At the r2SCAN level, IrBaO3 (space group C2/c, #15) shows a spin wave stiffness parameter Dsw of 211 meV Å² and an exchange stiffness A of 1.2 pJ/m.

At the r2SCAN level, YBa2F8 (space group C2/m, #12) shows a spin wave stiffness parameter Dsw of 226 meV Å² and an exchange stiffness A of 0.54 pJ/m.

According to r2SCAN, RuPdBaO6 (space group P312, #149) has a spin wave stiffness parameter Dsw of 187 meV Å² and an exchange stiffness A of 1.1 pJ/m.

According to r2SCAN, OsTl3K2O6 (space group C2/m, #12) has a spin wave stiffness parameter Dsw of 508 meV Å² and an exchange stiffness A of 0.98 pJ/m.

At the r2SCAN level, VWAs4 (space group Cm) shows a spin wave stiffness parameter Dsw of 500 meV Å² and an exchange stiffness A of 1.5 pJ/m.

At the r2SCAN level, Ba4MgSn3O12 (space group Im-3m) shows a spin wave stiffness parameter Dsw of 932 meV Å² and an exchange stiffness A of 2.6 pJ/m.

At the r2SCAN level, PtCo2Ti (space group P4/mmm, #123) shows a spin wave stiffness parameter Dsw of 866 meV Å² and an exchange stiffness A of 12 pJ/m.

At the r2SCAN level, PaLa6O12 (space group R-3, #148) shows a spin wave stiffness parameter Dsw of 752 meV Å² and an exchange stiffness A of 0.94 pJ/m.